DFT results

crystal	symmetry	case	method	remark	result
As3Cu2PY2Zn2	Cm	-1% biaxial strain parallel to (001)	PBEsol	without LO-TO splitting	highest phonon wavenumber at q = 0 (without LO–TO splitting) 295 cm⁻¹
LuSc3GaN5	R3m	-	r2SCAN	doubtful	directionally averaged lattice thermal conductivity κL at 300 K 6.393 W/mK; lattice thermal conductivity perpendicular to the c axis at 300 K 7.690 W/mK; κL,c(300 K) 3.799 W/mK; orientation-averaged phonon thermal conductivity at 300 K for isotopically pure material 6.408 W/mK
As2Sc3	R-3m	-	HSE06	-	formation energy -1.2 eV per atom
BiSb3Se4Te2	Cm	-	r2SCAN+D3(BJ)	-	electron effective mass 0.38 m_e
Al3Ru2	I4/mmm	+2% axial strain along [100] at fixed cross-section	r2SCAN	-	mean density of states in a window of roughly ±0.2 eV centred on EF 0.245 states/eV per atom; strain energy 5.576 meV/atom; axial stress under uniaxial loading (tensile positive) 6.505 GPa
Al2As2GaSb	I-4m2	external pressure of 3 GPa	RS-DDH	-	computed direct band gap 1.728 eV
hexagonal WC	P-6m2	-	MACE-MPA-0 (machine-learned potential)	-	wavenumber of the lowest-lying optical phonon at the Brillouin zone centre (negative if imaginary) 579.0 cm⁻¹
AsB2Ga2N3	Cm	-	PET-OMat-S (machine-learned potential)	-	formation energy -0.2 eV per atom
AsClSr2	R-3m	+2% biaxial strain parallel to (0001)	r2SCAN	-	wavenumber of the lowest-lying optical phonon at the Brillouin zone centre (negative if imaginary) 80.08 cm⁻¹; average ε∞ 4.997; orientationally averaged refractive index in the long-wavelength limit 2.235
AcO6ScW	P312	-	HSE06	-	computed band gap Eg 4.8 eV
HfNb3P2	I4mm	-	WC	doubtful: it includes the strain energy of another functional's geometry	formation energy -0.9 eV per atom
HfNTi	P3m1	-	MS2	-	mean atomic volume 14 Å³ per atom